First-principles data

Within HSE06 (partly with r²SCAN force constants) + T-matrix and Boltzmann transport, substitutional lithium on the carbon site (Li_{C}) in 3C-SiC (No. 216) (charge +3, Li relaxed off the site, like an interstitial beside a vacancy, no free-carrier scattering, 1e20 defects/cm³, 300 K, relaxation-time approximation) (remark: the same calculation in r2SCAN missed its lab check on dopants that give free carriers; the defect's scattering is probably a little low; may not be converged in the phonon mesh; from a small supercell, whose images affect the defect strongly) is found to have a phonon frequency (below which 50% of the heat is carried) of 2.0 THz and a phonon mean free path (below which 50% of the heat is carried) of 2900 nm.